SrCaTi4O10 [P1], -1% biaxial strain in the (100) plane | r2SCAN meta-GGA | ΔE vs. the undeformed cell: 1.845 meV per atom | average in-plane normal stress (+ tensile, − compressive): -1.987 GPa
rhombohedral TiV2NiSi2 [R-3m, #166] | r2SCAN meta-GGA | a: 3.725 Å | lattice constant c: 23.25 Å | crystal density: 4.718 g/cc | mean nearest-neighbor separation: 2.411 Å